Relaxed structures from a DFT study of C on P's site at the In core of the 90° Shockley partial in InP (F-43m)

They can include metastable forms and reference structures, such as a clean host or a free molecule. Learned potentials proposed many of the starting structures, and made any amorphous part.

The defect in the dipole's cell (CIn288P287, charge +1), relaxed in r2SCAN:
576
Lattice="20.4103 -20.5032 0.021 22.9027 20.5032 -0.0398 0 0 16.707" pbc="T T T"
In 23.623 -16.659 0.018
In 18.7 -13.242 0.011
P 11.413 -10.663 0.029
In 13.837 -9.789 0.008
P 28.304 -7.265 -0.002
In 30.704 -6.432 0.02
In 8.972 -6.343 0.021
P 30.784 -3.866 0.006
P 37.697 -3.931 -0.002
P 8.892 -3.778 0.029
In 3.981 -2.981 0.017
P 19.306 -0.45 0.004
In 1.122 0.426 0.007
P 36.877 2.935 -0.006
P 22.049 2.986 -0.014
In 24.474 3.867 -0.016
P 17.41 6.428 -0.003
P 24.591 6.421 -0.008
P 31.879 6.363 0.04
In 19.815 7.269 -0.009
In 27.015 7.272 -0.001
In 34.304 7.255 -0.003
P 12.65 9.782 -0.012
P 19.833 9.82 0.001
P 27.057 9.834 -0.005
In 15.042 10.624 0.031
In 22.232 10.688 -0.01
In 29.478 10.698 0.01
P 22.186 13.246 -0.015
P 29.459 13.264 -0.009
In 17.395 14.024 -0.005
In 24.593 14.103 -0.018
P 24.468 16.66 -0.034
In 19.644 17.492 -0.031
P 3.551 -0.444 0.076
In 8.346 0.418 0.071
In 31.862 3.783 0.112
P 15.008 13.172 0.086
In 33.188 -3.088 0.287
P 33.935 -0.616 0.901
P 36.008 -0.629 1.743
P 12.735 -3.696 1.986
In 15.239 -2.986 2.022
P 30.048 -0.498 2.002
In 25.373 0.446 1.986
In 40.856 0.447 2.041
In 9.057 7.287 2.043
P 22.853 20.056 2.05
P 17.626 -17.508 2.091
In 20.038 -16.651 2.098
P 19.913 -14.097 2.095
P 27.082 -14.065 2.075
In 15.028 -13.266 2.101
In 22.319 -13.244 2.095
P 15.034 -10.685 2.097
P 22.286 -10.687 2.088
P 29.448 -10.677 2.079
In 31.858 -9.899 2.087
In 10.212 -9.754 2.121
In 17.463 -9.831 2.097
In 24.685 -9.825 2.088
P 31.847 -7.362 2.09
P 17.519 -7.262 2.098
P 24.722 -7.269 2.082
P 10.227 -7.165 2.114
In 19.946 -6.414 2.086
In 27.121 -6.424 2.082
In 12.658 -6.282 2.064
P 20.097 -3.85 2.088
P 27.228 -3.865 2.07
P 5.248 -3.807 2.114
In 36.518 -3.142 2.101
In 22.523 -2.977 2.073
In 29.624 -3.04 2.09
P 15.663 -0.439 2.126
P 22.926 -0.433 2.052
In 4.816 0.434 2.127
In 18.138 0.425 2.095
P 4.402 2.977 2.079
P 11.37 3.045 2.084
P 18.449 2.972 2.075
P 25.695 2.992 2.057
In 35.544 3.721 2.081
In 20.864 3.846 2.072
In 28.154 3.827 2.069
In 6.764 3.893 2.058
P 35.505 6.319 2.071
P 13.821 6.431 2.084
P 20.984 6.401 2.081
P 28.237 6.395 2.08
In 16.224 7.245 2.098
In 30.672 7.245 2.132
In 23.391 7.277 2.081
P 16.238 9.791 2.113
P 23.433 9.836 2.081
P 30.704 9.827 2.099
In 18.63 10.653 2.092
In 25.847 10.701 2.082
P 18.586 13.206 2.092
P 25.822 13.263 2.073
In 20.973 14.082 2.076
In 28.241 14.135 2.084
P 20.844 16.639 2.058
In 23.233 17.508 2.052
In 34.228 -6.54 2.22
In 7.676 -2.909 2.172
P 7.284 -0.363 2.244
In 11.542 0.502 2.22
P 33.03 2.885 2.249
In 13.754 3.896 2.152
P 34.169 -4.002 2.408
In 32.351 0.417 2.647
C 12.275 -0.43 4.045
In 28.824 0.429 4.033
In 37.092 0.427 3.994
In 11.762 -2.6 4.118
P 26.437 -0.44 4.12
P 39.573 -0.438 4.06
In 21.731 0.435 4.146
P 36.85 2.97 4.15
In 39.291 3.838 4.133
In 24.483 3.856 4.145
P 10.247 6.511 4.143
P 24.449 16.65 4.144
In 19.645 17.525 4.134
P 21.231 -17.523 4.184
In 23.629 -16.662 4.189
P 16.275 -14.105 4.183
P 23.506 -14.108 4.183
In 18.697 -13.252 4.182
In 25.899 -13.251 4.181
P 11.419 -10.676 4.197
P 18.678 -10.691 4.178
P 25.854 -10.7 4.176
In 28.248 -9.87 4.172
In 13.833 -9.768 4.177
In 21.091 -9.836 4.176
P 21.142 -7.277 4.17
P 28.25 -7.329 4.172
P 13.863 -7.182 4.16
In 30.662 -6.593 4.184
In 16.309 -6.361 4.175
In 23.547 -6.409 4.168
In 9.052 -6.178 4.202
P 30.643 -4.07 4.163
P 23.688 -3.852 4.159
P 37.709 -3.905 4.203
P 16.413 -3.79 4.173
P 9.141 -3.568 4.208
In 3.952 -2.989 4.189
In 18.883 -2.985 4.165
In 26.092 -2.988 4.155
P 3.566 -0.444 4.173
P 19.275 -0.44 4.191
In 14.347 0.311 4.243
In 1.154 0.431 4.152
P 14.89 2.88 4.161
P 29.349 2.948 4.179
P 22.056 2.983 4.151
P 7.873 3.1 4.173
In 17.266 3.806 4.173
In 10.237 3.985 4.188
P 17.387 6.366 4.18
P 24.605 6.418 4.159
P 31.875 6.354 4.243
In 19.785 7.239 4.171
In 34.307 7.239 4.165
In 12.651 7.292 4.173
In 27.028 7.286 4.163
P 12.643 9.828 4.171
P 19.822 9.796 4.174
P 27.083 9.856 4.164
In 15.052 10.614 4.209
In 22.219 10.674 4.169
In 29.507 10.75 4.177
P 22.178 13.232 4.163
P 29.532 13.335 4.163
In 17.398 14.043 4.186
In 24.582 14.094 4.158
In 31.846 3.774 4.331
P 15.03 13.152 4.262
In 8.406 0.586 4.387
In 32.929 -3.124 4.487
P 32.251 -0.634 5.125
In 10.966 0.499 5.591
P 30.171 -0.631 5.944
P 36.128 -0.502 6.139
P 17.529 -7.254 6.247
P 20.101 -3.851 6.239
In 29.585 -3.126 6.235
In 22.524 -2.98 6.244
In 7.638 -2.919 6.244
P 22.916 -0.436 6.227
In 40.832 0.432 6.151
In 25.333 0.46 6.227
P 11.425 2.991 6.188
P 18.466 2.967 6.249
P 25.673 3.003 6.242
In 20.873 3.839 6.241
In 13.794 3.863 6.229
In 28.118 3.856 6.238
P 13.83 6.414 6.24
In 9.053 7.294 6.244
In 23.396 7.268 6.247
P 25.81 13.246 6.243
In 20.977 14.095 6.247
In 28.226 14.112 6.24
P 20.842 16.654 6.226
In 23.232 17.523 6.229
P 22.868 20.074 6.198
P 17.603 -17.519 6.265
In 20.022 -16.666 6.271
P 19.903 -14.108 6.273
P 27.077 -14.064 6.285
In 22.311 -13.255 6.273
In 15.071 -13.223 6.272
P 15.052 -10.655 6.26
P 22.278 -10.696 6.268
P 29.447 -10.668 6.268
In 31.854 -9.876 6.287
In 10.216 -9.757 6.281
In 17.478 -9.816 6.261
In 24.676 -9.834 6.263
P 24.709 -7.279 6.26
P 31.847 -7.337 6.296
P 10.233 -7.169 6.278
In 19.953 -6.409 6.254
In 27.109 -6.45 6.263
In 12.664 -6.274 6.254
P 27.191 -3.896 6.256
P 5.22 -3.837 6.266
P 12.741 -3.687 6.261
In 36.512 -3.05 6.275
In 15.238 -2.929 6.313
P 7.025 -0.424 6.31
In 4.65 0.428 6.297
In 18.046 0.431 6.274
P 4.375 2.982 6.268
In 35.638 3.844 6.28
In 6.742 3.89 6.277
P 20.991 6.398 6.253
P 28.226 6.416 6.259
P 35.555 6.405 6.255
In 16.224 7.246 6.27
In 30.659 7.271 6.305
P 16.242 9.793 6.295
P 23.433 9.828 6.253
P 30.701 9.845 6.27
In 18.635 10.649 6.263
In 25.846 10.686 6.251
P 18.597 13.199 6.264
In 34.239 -6.529 6.365
P 15.584 -0.386 6.368
P 33.216 2.941 6.431
P 34.194 -3.985 6.483
In 33.846 0.465 6.82
P 10.588 -0.438 8.001
P 26.627 -0.43 8.242
In 29.119 0.438 8.183
In 37.368 0.403 8.172
P 21.139 -7.267 8.348
P 13.887 -7.218 8.321
In 16.332 -6.408 8.343
In 23.547 -6.401 8.348
P 16.494 -3.855 8.338
P 23.693 -3.838 8.336
In 18.931 -2.99 8.337
In 26.1 -2.96 8.336
In 11.276 -2.905 8.262
P 19.336 -0.452 8.295
P 39.759 -0.452 8.286
In 21.745 0.44 8.304
P 36.879 2.935 8.348
P 7.927 2.979 8.336
P 22.062 2.987 8.33
P 29.382 2.979 8.306
P 14.993 3.1 8.328
In 10.286 3.879 8.278
In 17.366 3.903 8.34
In 24.481 3.867 8.332
In 39.295 3.851 8.329
P 10.253 6.43 8.306
P 24.594 6.421 8.342
In 12.648 7.253 8.324
In 19.831 7.286 8.344
In 34.303 7.254 8.346
P 12.648 9.792 8.338
P 27.053 9.829 8.346
In 22.24 10.697 8.341
P 29.444 13.25 8.339
P 22.189 13.254 8.337
In 17.396 14.027 8.348
In 24.595 14.108 8.332
P 24.467 16.664 8.317
In 19.647 17.495 8.323
P 21.219 -17.526 8.364
In 23.612 -16.66 8.373
P 16.279 -14.093 8.365
P 23.508 -14.101 8.365
In 18.701 -13.243 8.363
In 25.89 -13.204 8.359
P 11.414 -10.665 8.375
P 18.675 -10.681 8.355
P 25.872 -10.654 8.355
In 13.838 -9.792 8.351
In 21.09 -9.829 8.355
In 28.272 -9.812 8.352
P 28.303 -7.259 8.355
In 8.954 -6.363 8.37
In 30.704 -6.43 8.373
P 30.784 -3.863 8.359
P 37.699 -3.928 8.352
P 8.859 -3.809 8.365
In 3.978 -2.978 8.361
P 3.563 -0.438 8.426
In 1.131 0.425 8.362
In 8.208 0.409 8.389
P 17.439 6.443 8.353
P 31.878 6.362 8.39
In 27.016 7.268 8.35
P 19.843 9.835 8.354
In 15.042 10.629 8.382
In 29.472 10.688 8.361
P 15.01 13.176 8.439
In 14.537 0.585 8.529
In 31.861 3.783 8.463
In 33.188 -3.087 8.64
P 33.935 -0.615 9.255
In 12.051 0.597 9.804
P 36.008 -0.628 10.097
P 12.752 -3.72 10.288
In 25.385 0.448 10.329
P 17.628 -17.508 10.448
P 27.083 -14.068 10.431
P 15.031 -10.684 10.446
P 22.285 -10.686 10.443
P 29.448 -10.681 10.43
In 31.856 -9.896 10.438
In 17.462 -9.836 10.446
In 24.683 -9.822 10.445
P 31.846 -7.359 10.444
P 17.52 -7.27 10.442
P 24.72 -7.265 10.437
In 19.945 -6.414 10.436
In 27.12 -6.42 10.439
In 12.672 -6.302 10.386
P 20.104 -3.852 10.432
P 27.225 -3.861 10.425
In 22.527 -2.972 10.423
In 29.623 -3.039 10.443
In 15.275 -2.947 10.395
P 15.921 -0.461 10.42
P 30.04 -0.496 10.354
P 22.943 -0.429 10.38
In 18.284 0.426 10.423
In 40.868 0.448 10.4
P 4.393 2.97 10.434
P 11.421 3.036 10.373
P 18.506 2.981 10.422
P 25.699 2.995 10.41
In 35.542 3.721 10.434
In 28.156 3.827 10.422
In 6.753 3.888 10.398
In 13.776 3.949 10.38
In 20.899 3.858 10.425
P 35.503 6.318 10.423
P 21.004 6.412 10.432
P 28.237 6.394 10.433
P 13.839 6.479 10.43
In 9.06 7.282 10.381
In 16.243 7.27 10.437
In 23.405 7.284 10.433
P 23.438 9.842 10.433
P 30.704 9.821 10.45
In 18.639 10.667 10.443
In 25.849 10.701 10.434
P 18.591 13.218 10.446
P 25.817 13.262 10.426
In 20.979 14.09 10.429
In 28.234 14.128 10.431
P 20.848 16.646 10.413
In 23.238 17.513 10.406
P 22.87 20.061 10.414
In 20.04 -16.652 10.456
P 19.913 -14.097 10.451
In 15.026 -13.266 10.453
In 22.318 -13.244 10.452
In 10.214 -9.765 10.47
P 10.233 -7.179 10.456
P 5.233 -3.815 10.463
In 36.518 -3.141 10.455
In 7.658 -2.922 10.492
In 4.812 0.427 10.497
In 30.673 7.24 10.485
P 16.247 9.812 10.465
In 34.228 -6.538 10.573
P 7.277 -0.379 10.621
P 33.027 2.885 10.602
P 34.169 -4.001 10.762
In 32.346 0.417 10.999
P 12.317 -0.414 12.212
In 37.092 0.428 12.347
In 11.643 -2.888 12.445
P 39.574 -0.437 12.412
In 28.82 0.429 12.389
P 21.237 -17.523 12.543
In 23.636 -16.665 12.548
P 16.272 -14.102 12.537
P 23.51 -14.111 12.54
In 18.695 -13.251 12.536
In 25.902 -13.253 12.534
P 18.675 -10.691 12.532
P 25.855 -10.701 12.531
In 28.252 -9.876 12.526
In 13.831 -9.772 12.529
In 21.089 -9.834 12.531
P 21.138 -7.273 12.524
P 28.25 -7.334 12.527
P 13.858 -7.185 12.51
In 30.662 -6.595 12.539
In 16.313 -6.391 12.524
In 23.544 -6.404 12.523
In 9.035 -6.245 12.547
P 30.641 -4.071 12.516
P 16.439 -3.825 12.518
P 23.686 -3.846 12.513
In 3.956 -2.989 12.544
In 18.906 -2.99 12.516
In 26.091 -2.983 12.511
P 19.399 -0.458 12.528
P 26.429 -0.434 12.479
In 1.172 0.431 12.522
In 14.71 0.417 12.452
In 21.82 0.439 12.506
P 29.347 2.948 12.535
P 14.927 2.977 12.451
P 22.077 2.991 12.513
P 36.849 2.971 12.504
P 7.878 3.084 12.509
In 17.315 3.842 12.493
In 39.29 3.84 12.488
In 24.498 3.861 12.504
In 10.25 3.955 12.454
P 17.409 6.395 12.524
P 24.611 6.422 12.516
P 10.252 6.489 12.476
In 34.305 7.236 12.519
In 12.647 7.3 12.51
In 19.806 7.256 12.517
In 27.032 7.284 12.518
P 12.641 9.834 12.525
P 19.831 9.81 12.527
P 27.079 9.852 12.518
In 22.227 10.682 12.522
In 29.502 10.733 12.529
P 22.182 13.239 12.517
P 29.512 13.314 12.514
In 17.399 14.046 12.54
In 24.586 14.098 12.513
P 24.453 16.654 12.5
In 19.646 17.527 12.489
P 11.417 -10.68 12.551
P 37.71 -3.902 12.557
P 9.074 -3.638 12.553
P 3.592 -0.441 12.562
P 31.874 6.352 12.598
In 15.051 10.619 12.559
P 15.03 13.156 12.616
In 31.844 3.773 12.686
In 32.927 -3.124 12.841
In 8.366 0.571 12.776
P 32.248 -0.634 13.478
In 10.883 0.634 14.027
P 30.168 -0.632 14.299
P 36.124 -0.502 14.49
In 40.829 0.433 14.503
P 11.415 3.079 14.534
In 13.786 3.894 14.504
P 17.604 -17.518 14.619
In 20.024 -16.664 14.627
P 19.902 -14.107 14.627
P 27.086 -14.071 14.636
In 22.31 -13.254 14.626
In 15.068 -13.22 14.627
P 15.047 -10.65 14.619
P 22.277 -10.695 14.621
P 29.452 -10.685 14.619
In 31.855 -9.88 14.644
In 10.215 -9.769 14.639
In 17.477 -9.822 14.618
In 24.675 -9.833 14.615
P 17.528 -7.261 14.607
P 24.708 -7.278 14.613
P 10.231 -7.18 14.636
In 27.109 -6.451 14.615
In 19.953 -6.412 14.613
In 12.667 -6.307 14.624
P 20.108 -3.852 14.6
P 27.19 -3.897 14.61
P 5.219 -3.843 14.624
P 12.729 -3.716 14.634
In 29.584 -3.127 14.59
In 36.51 -3.05 14.629
In 15.24 -3.005 14.633
In 22.531 -2.978 14.604
In 7.636 -2.944 14.628
P 15.754 -0.462 14.598
P 22.929 -0.435 14.62
In 18.219 0.428 14.59
In 25.344 0.461 14.601
P 4.397 2.978 14.625
P 18.463 2.979 14.599
P 25.677 3.005 14.606
In 20.881 3.846 14.598
In 35.636 3.845 14.634
In 6.765 3.885 14.623
In 28.12 3.857 14.597
P 13.834 6.433 14.586
P 20.991 6.403 14.607
P 28.226 6.416 14.616
P 35.553 6.406 14.611
In 9.067 7.272 14.586
In 16.23 7.257 14.608
In 23.399 7.271 14.603
P 16.243 9.8 14.647
P 23.433 9.829 14.608
P 30.698 9.842 14.626
In 18.638 10.651 14.615
In 25.846 10.686 14.607
P 18.598 13.201 14.618
P 25.811 13.246 14.599
In 20.979 14.095 14.602
In 28.227 14.106 14.599
P 20.843 16.654 14.581
In 23.234 17.522 14.586
P 22.863 20.072 14.552
P 31.847 -7.341 14.652
In 34.238 -6.53 14.72
P 7.078 -0.443 14.747
In 4.687 0.426 14.692
In 30.659 7.268 14.662
P 34.193 -3.986 14.837
P 33.215 2.941 14.785
In 33.843 0.464 15.173
In 29.122 0.437 16.542
In 37.364 0.403 16.523
P 39.752 -0.454 16.635
P 26.632 -0.432 16.611
P 10.906 -0.32 16.577
P 21.227 -17.523 16.716
P 16.278 -14.092 16.718
P 23.511 -14.101 16.715
In 25.894 -13.206 16.708
P 18.674 -10.68 16.713
P 25.874 -10.657 16.704
In 21.089 -9.829 16.709
In 28.276 -9.819 16.701
P 21.139 -7.267 16.704
P 13.881 -7.212 16.703
In 16.331 -6.417 16.704
In 23.548 -6.403 16.703
P 16.492 -3.858 16.688
P 23.694 -3.84 16.696
In 18.934 -2.997 16.693
In 26.102 -2.962 16.692
In 11.314 -2.871 16.663
In 21.732 0.438 16.691
In 15.028 0.664 16.691
P 7.938 2.973 16.695
P 29.384 2.978 16.663
P 14.89 3.142 16.684
In 10.28 3.893 16.65
In 17.342 3.89 16.69
In 39.293 3.852 16.681
P 10.255 6.435 16.675
In 12.652 7.242 16.684
